DFT results

α-In2Se3-type monolayer of Al2Se3 in its polar form, the polar form is taken with its fourfold metal below and sixfold above, in an applied vertical field D/ε0, positive upward, atoms held fixed, steps are vacuum above minus below, without the applied field's own drop
functional: LDA
remark: not checked against measurements
electrostatic potential step at -2 V/nm: -3407.5 mV
electrostatic potential step at -1 V/nm: -2610.5 mV
electrostatic potential step at -0.4 V/nm: -2132.1 mV
electrostatic potential step at 0 V/nm: -1813.1 mV
electrostatic potential step at 0.4 V/nm: -1493.9 mV
electrostatic potential step at 1 V/nm: -1014.9 mV